Simulation summary

formula; symmetry; case; functional; relaxation volume V_rel calculated with a supercell of 216 lattice sites [Å3]; distance from the point-defect atom to the closest tungsten atom [Å]; Bader charge on the Pb point-defect atom [e]
W; Im-3m; Pb on W's site; r²SCAN; 6.0; 2.83; -0.25